| crystal | space group | case | method | remark | result |
|---|---|---|---|---|---|
| Gd2HgS4 | I-42d | - | r2SCAN | - | formation energy from the elements -1.70 eV atom⁻¹ |
| orthorhombic BiSc$_{15}$Mo$_8$O$_{48}$ | Fmm2 | - | r²SCANh | - | calculated E$_g$ 2.43 eV |
| monoclinic AgCr$_3$O$_8$ | C2/m | - | HSE06 | - | formation energy from the elements -1.46 eV atom⁻¹ |
| triclinic BiAu$_3$(NO$_2$)$_4$(NO$_3$)$_{16}$ | P$\bar{1}$ | - | HSE06+D3 | - | calculated band gap in the presence of spin-orbit coupling 3.53 eV; crystal density 3.07 g/cm³; ΔE vs. competing phases 6 meV per atom |
| tetragonal Na$_2$CdSnSe$_4$ | I$\bar{4}$2m | - | r²SCAN+rVV10 | - | calculated E$_g$ 1.29 eV |
| tetragonal Ti$_4$NiAl$_{11}$ | P4mm | point defect $\mathrm{V_{Ti}}$[0], at the Ti-rich extreme | r2SCAN | - | energy of formation 1.50 eV |
| orthorhombic CdSiAsP | I2$_1$2$_1$2$_1$ | - | HSE06 | - | calculated smallest direct gap 1.83 eV; calculated band gap in the presence of spin-orbit coupling 1.81 eV |
| triclinic Sn$_8$IrW$_7$O$_{32}$ | P1 | - | r2SCAN | - | crystal density 7.55 g/cm³; ΔE vs. competing phases 131 meV per atom; cohesive energy E$_c$ 5.64 eV atom⁻¹ |
| rhombohedral Li$_2$BaMg$_2$Ge$_2$(01$\bar{1}$5) slab | R$\bar{3}$m | - | r²SCAN+rVV10 | - | E$_{vac}$ − E$_F$ 2.97 eV |
| Ti3Si | Cmcm | - | PBEsol | - | volume 15.8 Å³ per atom |
| dhcp lanthanum metal(0001) slab | - | - | r2SCAN | - | surface energy γ 0.74 J/m² |
| tetragonal AgCuGa$_2$Al$_8$S$_{16}$ | I$\bar{4}$m2 | - | HSE06 | - | calculated E$_g$ 2.88 eV |
| CaY5In3 | P63/mcm | - | r2SCAN | - | crystal density 5.34 g/cm³; ΔE vs. competing phases -1 meV per atom; cohesive energy E$_c$ 3.82 eV atom⁻¹; density of states at the Fermi level 0.39 per eV per atom |
| KMg4(PO4)3 | Pnnm | - | r2SCAN | - | volume 12.1 Å³ per atom |
| zinc metagermanate ilmenite | - | - | DD-RSH-CAM with spin-orbit coupling | - | calculated E$_g$ 5.53 eV |
| orthorhombic LaCo$_5$P$_3$ | Cmcm | - | r2SCAN | - | particle elongation (Gibbs–Wulff construction) 1.01; particle flatness (Wulff model) 1.052; fraction of the Wulff shape covered by the predominant {hkl} family 18 %; Wulff-shape surface energy Σγ_hkl A$_{hkl}$/ΣA_hkl 1.77 J/m²; formation energy at a particle size of 5 nm -0.537 eV atom⁻¹; sphericity (Wulff construction) 0.96 |
| orthorhombic CsY$_2$CuS$_4$ | Cmcm | point defect $\mathrm{V_{Y}}$[0], at the Y-rich extreme | r²SCAN+rVV10 | - | energy of formation 7.52 eV |
| CaRhAu | Imma | (110) surface | r2SCAN | - | E$_{vac}$ − E$_F$ 3.30 eV |
| LuMn6Al6 | Imm2 | - | r²SCAN, from the Fermi surface | - | average Drude plasma frequency 1.82 eV |
| orthorhombic BaPdS$_2$ | Cmcm | - | r²SCANh | - | magnetic moment 0.00 μ_B/atom |
| monoclinic Nb$_{15}$VN$_{20}$ | Cm | - | r2SCAN | - | shear modulus 170 GPa; modulus of elasticity in tension 424 GPa |
| orthorhombic LaIrIn$_4$ | Pmma | - | r2SCAN | - | crystal density 9.27 g/cm³; ΔE vs. competing phases 30 meV per atom; cohesive energy E$_c$ 3.99 eV atom⁻¹; density of states at the Fermi level 0.26 per eV per atom |
| trigonal Hf$_2$TiC$_3$ | P$\bar{3}$m1 | point defect $\mathrm{N_{i}}$ | r2SCAN | - | change in total magnetic moment of the cell on adding one N atom 0.00 μ_B |
| Pr3ScCo8As8 | P4/mmm | - | r2SCAN | 4f moments left out; the magnetic order is undecided | largest atomic magnetic moment 0.98 μ_B; magnetisation μ$_{0M}$ 0.00 T; Fermi-level spin polarization magnitude 0.00 %; min(E$_{non}$-FM) − E$_{FM}$ -1 meV per magnetic atom |